DFT results

According to DFT-r2SCAN, a neutral Ti vacancy in HfWTi2O8 (C222) (36-atom cell, from the pure elements) has a formation energy E_f of 3.0 eV.

According to DFT-HSE06, a neutral W-on-Ta antisite in TaWSSe3 (P-3m1) (36-atom cell, from the pure elements) (remark: doubtful: it includes the strain energy of another functional's geometry) has a formation energy E_f of 0.9 eV.

According to DFT-r2SCAN, the tetragonal Cs2GeI4 (100) surface (I4/mmm) (film thickness 8.7 Å) has a theoretical bandgap of 1.2 eV.

According to DFT-HSE06, a neutral Sb-on-Cu antisite (SbCu) in hexagonal Zr5CuSb3 (P63/mcm) (36-atom supercell, referenced to the pure elements) (remark: doubtful: it includes the strain energy of another functional's geometry) has a formation energy E_f of -0.9 eV.

According to rVV10, the cubic TaIrZn2 (110) surface (F-43m) (film thickness 8.7 Å) (remark: doubtful: it includes the strain energy of another functional's geometry) has a surface energy γ of 1.8 J/m².

According to DFT-PBEsol, a substitutional Sc impurity at the Nb site (ScNb) in tetragonal Zr3NbCu2 (P4/mmm) (substitution level 1/4) has a D(E) averaged from about 0.4 eV below to about 0.4 eV above E_F of 1.053 states/eV per atom.

According to rVV10, the neutral S self-interstitial (S_i) in orthorhombic NbMo2ReS8 (Imm2) (24-atom supercell, referenced to the pure elements) (remark: doubtful: the cells may differ in a second way, such as a distortion that only some of them made, so their differences needn't come from the stated change) has a formation energy E_f of 2.4 eV.

According to DFT-PBEsol, the tetragonal BaAu3Si (100) surface (I4mm) (film thickness 4.7 Å) has an E_vac − E_F of 3.4 eV.

According to DFT (LDA), trigonal GeGaSbSe (P3m1) (remark: doubtful: it relaxed to a cell whose proportions differ from the given one's by over 8%) has a C44 of 19.32 GPa and a Poisson's ratio (Hill) of 0.244.

According to rev-vdW-DF2, a substitutional S impurity at the Te site (STe) (site 3 of 3) in trigonal HfZr2Se3Te3 (P3m1) (substitution level 1/12) has a D(E) averaged from about 0.4 eV below to about 0.4 eV above E_F of 0.232 states/eV per atom.

According to N12, a neutral N-site vacancy (VN) (site 1 of 3) in tetragonal In2GaN3 (P-4m2) (48-atom supercell, referenced to the pure elements) (remark: doubtful: it includes the strain energy of another functional's geometry) has a formation energy E_f of 1.7 eV.

At the DFT-r2SCAN level, monoclinic LiRuO3 (C2/m) shows a D(E) averaged from about 0.4 eV below to about 0.4 eV above E_F of 0.444 states/eV per atom.

At the DFT-PBEsol level, a substitutional Na impurity at the Zr site (NaZr) (18-fold site) in hexagonal Zr2Ru12Si7 (P-6) (substitution level 1/4) shows a substitution energy of 3.4 eV.

At the DFT-r2SCAN level, a neutral N-site vacancy (VN) in cubic TiNb3CN3 (Pm-3m) (32-atom supercell) shows a D(E) averaged from about 0.4 eV below to about 0.4 eV above E_F of 0.428 states/eV per atom.

According to vdW-DF-C09, the rhombohedral ordered LaP0.5As0.5 (11-20) surface (R-3m) (film thickness 6.4 Å) has a D(E) averaged from about 0.2 eV below to about 0.2 eV above E_F of 0.599 states/eV per atom.

According to DFT-r2SCAN, a neutral C interstitial in Y7Pt3 (P63mc) (40-atom cell, Pt-rich) has a formation energy E_f of -0.7 eV.

At the DFT-HSE06 level, a two-dimensional (2D) nanosheet of NiCuC4N4 (remark: doubtful: a hybrid seldom loses a moment, so this one has probably kept a false state from its start) shows a theoretical largest eigenvalue gap in the neighborhood of the Fermi level of 2.652 eV, a theoretical E_gap (HOMO-LUMO) of 0.313 eV and a max. atomic spin moment m_s of 0.000 μ_B.

At the DFT-r2SCAN level, a substitutional Sb impurity at the Zn site (SbZn) (next to 4 S) in trigonal Zn3S2Se (P31m) (with 16.7% antimony) (remark: doubtful: the cells may differ in a second way, such as a distortion that only some of them made, so their differences needn't come from the stated change) shows an average bond length at the dopant site (4 nearest neighbors) of 2.826 Å.

According to DFT (LDA), a slab model of the (001) surface of VW (thickness ≈ 9 Å, indexed as {110} in the underlying cubic cell) has a D(E) averaged from about 0.2 eV below to about 0.2 eV above E_F of 0.917 states/eV per atom.

At the DFT-r2SCAN level, a substitutional Pb impurity at the Y site (PbY) (6-fold site) in X2-yttrium oxyorthosilicate (substitution level 1/8) shows an a of 14.46 Å, a b lattice parameter of 6.789 Å, a unit cell dimension c of 10.45 Å, an average bond length at the dopant site (6 nearest neighbors) of 2.354 Å and a ΔV/V (per-atom volumes) of 1.193 %.

At the DFT-PBEsol level, orthorhombic Ru6Ta5MoNi4 (Fmm2) shows a volume of 14 Å^3/atom.

According to r2SCAN+rVV10, a substitutional Au impurity at the Mg site (AuMg) in trigonal CaMgS2O8 (P-3m1) (substitution level 1/6) has a total spin magnetic moment of the cell of 1 μ_B and a max. atomic spin moment m_s of 0.567 μ_B.

At the DFT-HSE06 level, a substitutional vanadium impurity at the Zr site in a sheet of zirconium disulphide (ZrS2) (with 6.25% vanadium) shows a total spin magnetic moment of the cell of 1 μ_B and a max. atomic spin moment m_s of 1.001 μ_B.

At the r2SCAN+D3(BJ) level, β-selenious anhydride shows a theoretical largest eigenvalue gap in the neighborhood of the Fermi level of 4.164 eV and a theoretical E_gap (HOMO-LUMO) of 4.164 eV.